At the hybrid DFT (HSE06) level, the (001) Ta₃Al surface (#63) (4.7-Å-thick slab) shows a calculated electronic band gap of 0.00 eV. When bulk Ta3Al (phase not stated) is measured, the band gap is 0 eV (metallic, no gap). According to HSE12, the (010) YInSe₃ surface (#11) (6.2-Å-thick slab) has a calculated electronic band gap of 2.67 eV. At the DFT (LDA) level, Ti₂CrAg (#123) shows a calculated electronic band gap of 0.00 eV. At the r2SCAN+D3(BJ)-ATM level, TiVAl2 (I4/mmm) shows a calculated electronic band gap of 0.00 eV. At the vdW-DF-cx level, LiZnCl₃ (#12) shows a calculated electronic band gap of 4.28 eV. According to hybrid DFT (HSE06), the (110) Sr₂Ru₃O₈ surface (#12) (16.2-Å-thick slab) has a calculated electronic band gap of 1.62 eV. According to r2SCAN+rVV10, Mg₃Hf₂ZrNi₃ (#38) has a calculated electronic band gap of 0.00 eV. According to HISS, Hf₂Ti₄PdSb (#6) has a calculated electronic band gap of 0.00 eV.